formula  case  functional  remark  result
a free-standing (-101) film of 8 cation layers cut from monoclinic (P21/c) HfO2  at +3% biaxial strain, bare  HSE06 on r2SCAN+rVV10 geometries  not checked against measurements; the k-mesh can miss a band edge  χ (bulk CBM, two-surface average) 1.51 eV
a free-standing (-101) film of 8 cation layers cut from monoclinic (P21/c) ZrO2  with 3 NH3 taken up on each face per 35 Å² cell  one-shot HSE06 on r2SCAN+rVV10 orbitals and geometries  not checked against measurements; some molecules are loosely bound and turn easily; sensitive to the arrangement of H; the k-mesh can miss a band edge  electron affinity from the bulk band edge for the surface with the higher vacuum level 0.28 eV; χ (bulk CBM, lower-E_vac side) -0.20 eV
freestanding (110)-oriented Hf0.5Zr0.5O2 thin film 8 cation layers thick, cut from the ferroelectric orthorhombic Pca2_1 phase  polar axis along c, alternating Hf and Zr planes, 2 H2O adsorbed per 37 Å² surface cell on each side  r2SCAN+rVV10  not checked against measurements; sensitive to the arrangement of H; the k-mesh can miss a band edge  electron affinity from the bulk band edge for the surface with the higher vacuum level 2.22 eV; χ (bulk CBM, lower-E_vac side) 2.10 eV